Fe23O25 (space group P-1, triclinic) by r2SCAN+U => volume 10.3 Å³ per atom
Ga2Ca5P6 (space group Pbam, orthorhombic) by r²SCAN => electron density of states mass 0.77 m_e, effective density of conduction states at 300 K 1.7e+19 per cm³, distance to the next conduction band 0.00 eV, hole mass 0.60 m_e, hole density of states mass 2.4 m_e, effective density of valence states at 300 K 9.1e+19 per cm³